Calculated properties

Task: estimate the SevenNet-0 (machine-learned potential) result for tetragonal SiTiV (P4/nmm).
Answer: lowest optical phonon frequency at Γ (imaginary shown as negative) 154.0 cm-1

Q: What does PET-OMAD-S (machine-learned potential) give for rhombohedral Al3InPSb3 (R3m)?
A: The lowest optical phonon frequency at Γ (imaginary shown as negative) is 38.60 cm-1.